At the DFT (r2SCAN) level, H_i in a-InGaZnO4 (q = -1, H–Zn = 1.62 Å, H–In = 1.99 Å, nearest O at 2.59 Å from H) (remark: a learned potential made the glass; this method's wavenumbers just missed their lab check) shows a highest harmonic vibrational frequency of H of 1578 cm-1 and a QTAIM charge of H of -0.44 e.